At the TPSS level, NbNBr (Pmn2₁) (remark: doubtful: it includes the strain energy of another functional's geometry) shows a ΔH_f of -0.8 eV per atom.
According to SevenNet-0 (machine-learned potential), the barium tin hafnium oxide BaSnHf₂O₆ (I4̄2m) has a ΔH_f of -3.0 eV per atom.